When Nb_2 on Ru(0001)-(2×2)-O (0.25 ML, hcp sites) (putative global minimum, including any reaction with the surface) is calculated with DFT-PBEsol (remark: the same calculation in r2SCAN+rVV10 missed its lab check; it reacts with the surface, and a lower structure may well be missing; the program warned about an electronic state), the binding energy per atom against free atoms (positive if bound) is 8.91 eV.

We ran rev-vdW-DF2 on a cluster of 3 Mn atoms on Si(111) with each top Si atom bonded to one CH₃ (most stable structure located, not reacted with the substrate) (remark: the same calculation in r2SCAN+rVV10 missed its lab check; may include a change of the surface itself; rests on an intact structure that is metastable against reacting with the surface) and found that its binding energy per atom against free atoms (positive if bound) is 0.78 eV.

We ran DFT-PBEsol on an adsorbed tin cluster of 2 atoms on single-layer WS₂ (most stable structure located, not reacted with the substrate) (remark: the same calculation in r2SCAN+rVV10 missed its lab check; the program warned about an electronic state) and found that its binding energy per atom against free atoms (positive if bound) is 1.99 eV.

When Co_5 on the α-cristobalite SiO₂(101) surface, surface Cl concentration 4.9 nm⁻² (most stable structure located, not reacted with the substrate) is calculated with r2SCAN+rVV10 (remark: this method missed its lab check; rests on an intact structure that is metastable against reacting with the surface; the heaped form may be barely stable, or a saddle), the binding energy per atom against free atoms (positive if bound) is 2.31 eV and the energy to split into adsorbed clusters of 3 and 2 atoms is 3.31 eV.